Simulation summary

PBEsol on HSE06 geometries gives the Zn_La defect in hexagonal lanthanum sesquioxide (No. 164) (charge -2, spin 1/2, about Cs symmetry, nucleus: La with 7 O at 2.38 to 2.82 Å, 3.73 Å from the atom with the most spin, mean of 3 alike) (remark: this charge is never the stable one; the isotropic part lacks core polarization) an isotropic HFCC for lanthanum-139 of 36.3 MHz and a lanthanum-139 axial hyperfine parameter b (with A∥ = a + 2b) of 4.40 MHz.
PBEsol on HSE06 geometries predicts that the (La_Hf–C_O) defect complex in monoclinic hafnium(IV) oxide (No. 14) (charge 0, spin 1/2, on the O site with 4 Hf at a mean 2.20 Å, about C1 symmetry, nucleus: La with 6 O at 2.24 to 2.45 Å and 1 C at 2.56 Å, part of the defect, 2.56 Å from the atom with the most spin) (remark: the isotropic part lacks core polarization) has an isotropic HFCC for lanthanum-139 of -0.82 MHz and a lanthanum-139 axial hyperfine parameter b (with A∥ = a + 2b) of 19.8 MHz.